Ca4AuAgN2 [Pm], neutral missing Ag atom, 32-atom host supercell
functional: sX-LDA
calculated occupied-unoccupied gap: 0.000 eV

AsOF [P2_1/c], Ge substitutional on As, 1 in every 8 substituted
functional: GW (G0W0 from r2SCAN)
calculated occupied-unoccupied gap: 3.542 eV

H2CoSO5 [C2/c], N substitutional on O (next to 1 H and 1 S), x_N = 5%
functional: DFT (PBEsol)
calculated occupied-unoccupied gap: 0.000 eV

PbCdSeTe [P1], neutral Pb-on-Se antisite defect (next to 1 Cd and 2 Pb), 36-atom host supercell
functional: r2SCAN+rVV10
calculated occupied-unoccupied gap: 0.000 eV

Ga2AlN3 [Cc], C substitutional on N (site 2 of 3), 1 in every 24 substituted
functional: CAM-B3LYP
calculated occupied-unoccupied gap: 4.094 eV
net spin magnetic moment per cell: 1 μ_B
maximum spin magnetic moment on a single atom: 0.477 μ_B

SrPb3Ti4O12 [Amm2], Ga substitutional on Pb (site 1 of 3), 1 in every 6 substituted
functional: HSE06 hybrid DFT
calculated occupied-unoccupied gap: 1.688 eV
net spin magnetic moment per cell: 1 μ_B
maximum spin magnetic moment on a single atom: 0.222 μ_B

SrPbSe2 [P4/mmm], In substituting for Pb, 1 in 8
functional: HSE06 hybrid DFT
calculated occupied-unoccupied gap: 0.000 eV

Cu2In2S3Te [C2]
functional: AM05
calculated occupied-unoccupied gap: 0.076 eV

Ge5Si5C2 [P3m1], neutral Si-on-C antisite (4-fold site), 36-atom cell
functional: DFT (PBEsol)
calculated occupied-unoccupied gap: 0.000 eV

Al6Ge5 [R-3c], Mg substitutional on Ge (4-fold site), 1 in every 20 substituted
functional: HSE06 hybrid DFT
calculated occupied-unoccupied gap: 0.000 eV

CaNi4O8 [R-3m], B substitutional on O (site 1 of 2), 1 in every 16 substituted
functional: r2SCAN meta-GGA
calculated occupied-unoccupied gap: 0.000 eV

In3Ga4AsSb6 [Cm]
functional: HSE06 hybrid DFT
calculated occupied-unoccupied gap: 0.000 eV

PbGe2Br6 [R-3m], neutral Li interstitial, 36-atom host supercell
functional: HSE06 hybrid DFT
calculated occupied-unoccupied gap: 0.000 eV

GeSi7 [R3m], neutral missing Si atom (site 7 of 14), 48-atom host supercell
functional: DFT (PBEsol)
calculated occupied-unoccupied gap: 0.000 eV

Ga6Al2As3Sb5 [Pm], neutral As vacancy (site 3 of 3), 32-atom cell
functional: r2SCAN meta-GGA
calculated occupied-unoccupied gap: 0.000 eV

In3Ga3Se5Te [P3m1]
functional: rVV10
calculated occupied-unoccupied gap: 0.027 eV